Computed values

crystal, symmetry, case, theory, remark, result
a-InGaZnO4 (cooling rate 3 K/ps), -, "O atom (bonded to 1 In, 1 Ga and 2 Zn; 2.87 Å from the defect) at an O vacancy holding one H (charge +1; as H on metal; the missing O was bonded to 2 Ga and 2 Zn; nearest metals Zn at 1.6 Å, Zn at 2.2 Å, Ga at 2.3 Å, Ga at 2.6 Å and Ga at 3.5 Å)", r2SCAN meta-GGA, such values missed their lab check; a learned potential made the glass, nuclear quadrupole coupling constant C_Q of ¹⁷O -2.94 MHz; quadrupole asymmetry parameter η 0.22
ZnP2, P41212, -, rev-vdW-DF2, not checked against measurements, "heat of formation at 298 K from solid zinc and black phosphorus, with harmonic phonons -0.248 eV/atom"